{"formula": "BaSrZrTiO6", "sg": "F-43m, No. 216", "case": "biaxially strained by -2% in the (001) plane", "xc": "MACE-MPA-0 (machine-learned potential)", "energy relative to the unstrained cell [meV/atom]": 11.82, "mean in-plane stress, positive in tension [GPa]": -7.169}
{"formula": "SrHfO3", "sg": "P4/mbm, No. 127", "case": "-0.75% strain applied along the [110] axis", "xc": "DFT (r2SCAN)", "energy relative to the unstrained cell [meV/atom]": 0.764, "uniaxial stress, positive in tension [GPa]": -2.212}
{"formula": "c-BP", "case": "-3% [110] uniaxial strain, lateral dimensions fixed", "xc": "GFN1-xTB (tight binding)", "energy relative to the unstrained cell [meV/atom]": 12.72, "uniaxial stress, positive in tension [GPa]": -11.72}
{"formula": "Rb3NbO8", "sg": "I-42m, No. 121", "case": "(100)-plane biaxial strain: -1.5%, cell clamped out of plane", "xc": "MACE-MPA-0 (machine-learned potential)", "energy relative to the unstrained cell [meV/atom]": 2.295, "mean in-plane stress, positive in tension [GPa]": -1.429}
{"formula": "Y2CdS4 thiospinel", "case": "biaxially strained by -3% in the (001) plane", "xc": "PET-OMat-S (machine-learned potential)", "energy relative to the unstrained cell [meV/atom]": 10.71, "mean in-plane stress, positive in tension [GPa]": -2.273}
{"formula": "NbMo2N3", "sg": "P-6m2, No. 187", "case": "biaxially strained by -1% in the (10-10) plane", "xc": "PET-OMat-S (machine-learned potential)", "energy relative to the unstrained cell [meV/atom]": 4.031, "mean in-plane stress, positive in tension [GPa]": -6.378}
{"formula": "PdNi3Ge2Si2", "sg": "Pm, No. 6", "case": "(001)-plane biaxial strain: +2%, cell clamped out of plane", "xc": "MACE-MPA-0 (machine-learned potential)", "energy relative to the unstrained cell [meV/atom]": 9.751, "mean in-plane stress, positive in tension [GPa]": 5.471}
{"formula": "cuprite Cu2O", "case": "+3% strain applied along the [111] axis", "xc": "rigid-ion Morse (force field)", "energy relative to the unstrained cell [meV/atom]": 1.884, "uniaxial stress, positive in tension [GPa]": 1.534}